Calculated properties

Compound  Space group  Functional  Result
Ag5PdSn2  R3m  AM05  mean density of states in a window of roughly ±0.2 eV centred on E_F 0.299 states/eV per atom
Ni4CuSe8  F-43m  PET-OMat-S (machine-learned potential)  longitudinal sound velocity v_l (polycrystalline) 3.793 km s⁻¹; v_t (polycrystal) 1.888 km s⁻¹; elastic Debye temperature θ_D 234.0 K
HfTiTa2Si4  Pmmm  r2SCAN  enthalpy of formation -0.35 eV atom⁻¹
CdHgZn2S4  I-42m  HSE06  enthalpy of formation -0.69 eV atom⁻¹